GaBa<sub>2</sub>O<sub>3</sub>Cl (P4/nmm, No. 129) | r2SCAN+rVV10 | VB-edge O(p) orbital fraction: 94 %
BaRaOSe (P4/nmm, No. 129) | DFT (r2SCAN) | VB-edge O(p) orbital fraction: 31 %